Crystal  Symmetry  System  Method  Remark  Result
BaSi4O9  P-6c2  (11-22) surface, ending in O over 2 O, SiO, O, O and Si  r²SCAN  -  filled surface states above valence top 0.93 eV; tensile surface stress averaged over directions 2.0 N/m
YRuO4(1 0 -1) surface  P2_1/c  top layer Y, then RuO  r²SCAN  -  filled surface states above valence top 0.73 eV; tensile surface stress averaged over directions -0.2 N/m
orthorhombic La2TiO5(0 0 1) surface  -  top layer O, then La  r²SCAN  -  filled surface states above valence top 0.23 eV; empty surface states below conduction bottom 0.49 eV; tensile surface stress averaged over directions 2.1 N/m
Ba2PtHfO6  Fm-3m  (110) surface, ending in half a plane of O over Ba2PtHfO2  r²SCAN  -  filled surface states above valence top 0.21 eV; empty surface states below conduction bottom 1.12 eV; tensile surface stress averaged over directions 0.7 N/m
Y3AlO6(0 1 0) surface  Cmc2_1  top layer 2 O, then O  r²SCAN  -  filled surface states above valence top 0.72 eV; empty surface states below conduction bottom 1.21 eV; tensile surface stress averaged over directions 0.9 N/m
tetragonal CaCl2(1 1 0) surface  -  top layer Cl, then Ca2Cl2  r2SCAN+rVV10  -  filled surface states above valence top 0.47 eV; tensile surface stress averaged over directions 0.2 N/m
Ba2Cu2Cd2S5  C2/m  (10-1) surface, ending in Cd over S  r²SCAN  -  filled surface states above valence top 0.16 eV; tensile surface stress averaged over directions 0.6 N/m
ZnRhF5(1 1 0) surface  C2/c  top layer Zn, then F  r²SCAN  -  filled surface states above valence top 0.46 eV; tensile surface stress averaged over directions -0.6 N/m
K6Ti2O7  P21/c  (001) surface, ending in O over K and TiO  r²SCAN  -  filled surface states above valence top 0.63 eV; empty surface states below conduction bottom 0.22 eV; tensile surface stress averaged over directions 0.3 N/m
Ni2SiO4(1 1 0) surface  Pnma  top layer a half layer of Ni, then 2 O, SiO, O, Ni, a half layer of Ni and Ni  r2SCAN+U  -  filled surface states above valence top 0.17 eV; empty surface states below conduction bottom 2.38 eV; tensile surface stress averaged over directions -0.7 N/m
KHoP4O12(1 1 0) surface  C2/c  top layer O, then Ho  r²SCAN  4f levels left out  filled surface states above valence top 0.44 eV; empty surface states below conduction bottom 0.29 eV; tensile surface stress averaged over directions -0.4 N/m
K2Co(CO3)2·4H2O(1 0 -1) surface  P2_1/c  top layer 2 H, then a half layer of O4H4, O and KC  r2SCAN+U+rVV10  -  filled surface states above valence top 0.23 eV; tensile surface stress averaged over directions 0.0 N/m
CaMnP2O7(1 0 0) surface  P-1  top layer O, then O  r2SCAN+U  -  filled surface states above valence top 0.56 eV; tensile surface stress averaged over directions 0.6 N/m
GdGaO3(1 1 0) surface  Pnma  top layer O, then a half layer of O and Gd  r²SCAN  -  filled surface states above valence top 0.57 eV; empty surface states below conduction bottom 0.39 eV; tensile surface stress averaged over directions -0.1 N/m
Bi(HSeO3)(SeO3)  Cmc2_1  (0 1 0) surface, top layer O, then H  r2SCAN+rVV10  -  filled surface states above valence top 0.20 eV; empty surface states below conduction bottom 0.25 eV; tensile surface stress averaged over directions 0.5 N/m
CrN(1 1 1) surface  Cmcm  top layer a half layer of Cr, then N  r²SCAN  -  filled surface states above valence top 0.42 eV; empty surface states below conduction bottom 0.49 eV; tensile surface stress averaged over directions 0.5 N/m